Simulation summary

r2SCAN+rVV10 run on monoclinic In23SnGeBi23 (space group Pm) finished: elastic shear modulus = 15 GPa, modulus of elasticity = 40 GPa
HSE06 run on tetragonal Pd3As (space group I-4) finished: ρ = 10.80 g/cm^3, formation energy ΔE_cp relative to the most competing phases = -38 meV per atom; vs measured: density = 10.88 g/cm³ (Fe3P type)
the study of doping limits (r2SCAN+rVV10, against HSE06's band edges) run on monoclinic In2Ag2GeSe6 (space group Cc) finished: n-type doping limit below the CBM = -0.01 eV, p-type Fermi level limit above E_v = 0.34 eV
GGA-PBEsol run on rhombohedral Hf6YN9 (space group R-3), neutral point defect V_{N}, N-rich finished: defect formation enthalpy ΔH_f = 3.51 eV
r²SCAN run on rhombohedral NbSn2LuO6 (space group R3), neutral point defect V_{Nb}, Nb-rich finished: defect formation enthalpy ΔH_f = 9.95 eV
r²SCAN run on Na3Mg2Zr8Cd3N4 (space group P-6m2) finished: computed band gap E_g = 0.00 eV
r²SCAN run on hexagonal Ni2PbNaTe2 (space group P63/mmc) finished: cell volume per atom = 22.4 Å³ per atom
r²SCAN run on delafossite ScCuO2 (space group R-3m) finished: ρ = 4.59 g/cm^3, formation energy ΔE_cp relative to the most competing phases = 12 meV per atom, cohesive energy of the solid = 5.99 eV per atom
r²SCAN run on monoclinic Ir4Mn (space group P21/c) finished: magnetic moment per atom = 0.00 μB per atom
r²SCAN run on monoclinic TaBr3Cl (space group C2/m), (20-1) facet finished: specific surface energy = 0.03 J/m²
HSE06 run on tetragonal AlZn2CuS4 (space group I-42m) finished: magnetic moment per atom = 0.00 μB per atom
r²SCAN run on Ba2GeSiN4 (space group Cmc21) finished: ρ = 4.48 g/cm^3, formation energy ΔE_cp relative to the most competing phases = 286 meV per atom, cohesive energy of the solid = 4.72 eV per atom